Computed values

Formula; Case; Theory; Remark; Initial-state ΔBE(Ga 1s) vs. the Ga mean in the defect-free film [eV]; Defect-induced initial-state shift in the Ga 1s binding energy of the same atom [eV]
amorphous indium-gallium oxide (1:5 In:Ga); "Ga atom (bonded to 4 O; 3.89 Å from the defect) at an O vacancy (charge 0; the missing O was bonded to 1 In and 2 Ga; nearest metals Ga at 1.4 Å, In at 1.7 Å, Ga at 2.6 Å, Ga at 3.5 Å and Ga at 3.5 Å)"; r2SCAN meta-GGA; "not checked against measurements; a learned potential made the glass; includes a lasting rearrangement of the glass; with the core hole its sign may differ"; -0.27; -0.07